Calculated properties

Compound & Symmetry & System & Method & Remark & Result & experiment \\
\hline
ZrPt$_{2}$In & Fm$\bar{3}$m & - & r2SCAN & - & density 13.66 g/cm^3; mean NN distance 2.866 Å; lattice parameter a 6.619 Å; average nearest-neighbor distance at the 8-coordinate Zr site 2.866 Å & - \\
ilmenite ZnSnO$_{3}$ & - & - & r2SCAN & - & lattice parameter a 5.299 Å; lattice parameter c 14.06 Å; density 6.762 g/cm^3; mean NN distance 2.030 Å; min. Sn–1NN distance 2.039 Å; longest Sn bond length in the first coordination shell 2.117 Å & a = 5.284, c = 14.091 Å (ilmenite, powder X-ray diffraction) \\
AgCd2InS4 & I-42m & -1.5% biaxial strain in the (001) plane & PBEsol & doubtful & static ε$_{r}$ 10.7 & - \\
Pb3SeTe2 & Immm & -1% biaxial strain in the (001) plane & HSE06 & - & longest Se bond length in the first coordination shell 3.178 Å; lattice strain perpendicular to the (001) planes 0.666 % & - \\
In2AlP2As & Cm & at 1.5 GPa & HSE06 & - & theoretical energy gap 1.75 eV & - \\
Mg5HgO6 & P-6m2 & - & mBJ & - & theoretical energy gap 0.90 eV & - \\
In2GaAl3P6 & P31m & - & DSH & - & theoretical energy gap 2.49 eV & - \\
Mg$_{3}$RhAl$_{3}$Si$_{2}$ & P$\bar{6}$2m & - & rSCAN & - & density of states within about 0.2 eV of the Fermi energy 0.365 states/eV per atom & - \\